1. initially adsorbate-free Al(110) slab with O added at an areal density of 6.7 nm⁻², recoil ejection of Al from the surface, outward normal kick of 8.683 eV, Al site with 7 Al-Al and 4 Al-O bonds to the surface, 1.75 Å down from the uppermost atom, 0.90 nm² surface cell at 0 K, one trajectory: r²SCAN molecular dynamics force on Al at 67.09 fs (positive back toward the surface) 1.03 eV/Å, force on Al at 84.18 fs (positive back toward the surface) 0.45 eV/Å, force on Al at 99.18 fs (positive back toward the surface) 0.27 eV/Å